Calculated properties

CsNb2S4 (Pnnm) by r²SCAN+rVV10 → formation energy from the elements -1.43 eV per atom
Nb3Co (Pm-3n) by r²SCAN, from the Fermi surface → mean plasma energy ħω_p 2.96 eV
K2SnP2S6 (P-3) by HSE06 with spin-orbit coupling where it matters, at 300 K → hole density-of-states effective mass (HSE06) 3.20 m₀, HSE06 electron DOS mass 0.36 m₀
TiFeP (Pnma) by r²SCAN → calculated band-gap energy 0.00 eV
Li3Cu2Al3 (R3m) by r²SCAN → bulk modulus 75 GPa
CdAl10O16 (R3m) by r²SCAN → magnetic moment per atom 0.00 μB/atom
ZrSnO4 (P2/c) by the Bethe-Salpeter equation for an X-ray absorption spectrum (on r²SCAN's bands) (remark: at one of O's 2 sites) → O K-edge XANES first-peak cross section (BSE) 2.09 Mb
BiGa2Se4 (P4/nnc) by G0W0 with spin-orbit coupling → calculated band-gap energy 2.37 eV